DFT results

revPBE run on Ti3CN2 (P-3m1, No. 164), (10-10) face, 5.2 Å thick film finished: density of states within about 0.2 eV of the Fermi level = 0.471 states/eV per atom
DFT-PBEsol run on TiSiC2 (P3m1, No. 156) finished: lattice constant a = 3.183 Å, lattice constant c = 15.84 Å
DFT-PBE run on InN (F-43m), (110) surface, 5.3 Å film finished: electron affinity = 4.5 eV; vs measured: InN (P63mc): electron affinity = 5.8 eV
DFT-r2SCAN run on BaCuP (P63/mmc, No. 194), Ge atom occupying a P lattice site, 1 of 8 replaced finished: lattice constant a = 4.195 Å, lattice constant c = 9.314 Å, mean distance from the doped site to its 3 nearest neighbours = 2.481 Å, change in volume per atom = 1.447 %
DFT-PBEsol run on MgFeF4 (Cmmm, No. 65) finished: net magnetic moment = 0.7 μB/atom
DFT-PBEsol run on HfTiNbN3 (Imm2, No. 44), (010) face, 8.7 Å thick film finished: mean distance to the nearest neighbour = 2.120 Å, distance between the film's outermost nuclei = 6.774 Å, shortest distance between two atoms = 2.069 Å
DFT-PBEsol run on In2SbBi, Sn atom occupying a Bi lattice site (site 2 of 3) in a sheet, 1 of 6 replaced (remark: doubtful) finished: work function = 4.7 eV
DFT-HSE06 run on Ga2SeS, sheet finished: ionization energy = 6.5 eV
DFT-PBEsol run on orthorhombic ruthenium diboride, neutral C interstitial defect, 24-atom simulation cell finished: density of states within about 0.4 eV of the Fermi level = 0.261 states/eV per atom
DFT-PBE run on WIr3O8 (P2/m, No. 10) finished: formation energy = -1.1 eV/atom
r2SCAN+D3(BJ) run on rhombohedral antimony triiodide finished: lattice constant a = 7.446 Å, lattice constant c = 20.81 Å, density = 5.011 g/cm³, mean distance to the nearest neighbour = 3.001 Å, mean spacing of the layers = 6.937 Å; vs measured: a = 7.48 Å (BiI3 type), density = 4.917 g/cm³ (hexagonal, 290 K)
DFT-r2SCAN run on FeB-type titanium monosilicide, (100) face, 9.8 Å thick film finished: density of states within about 0.2 eV of the Fermi level = 0.494 states/eV per atom
DFT-PBEsol run on Zr2Ti2NbN5 (C2/m, No. 12) finished: lattice constant a = 10.28 Å, lattice constant b = 3.102 Å, lattice constant c = 7.627 Å, density = 6.934 g/cm³, mean distance to the nearest neighbour = 2.138 Å, β of the conventional cell = 119.7 °
DFT-PBEsol run on TaW2 (Fmmm, No. 69) finished: formation energy = -0.1 eV/atom
DFT-PBEsol run on GST (Cm, No. 8), (010) face, 6.0 Å thick film finished: ionization energy = 4.4 eV
PET-OMat-S (machine-learned potential) run on TiMoWNiGe8 (Pm, No. 6) finished: volume = 16 Å³/atom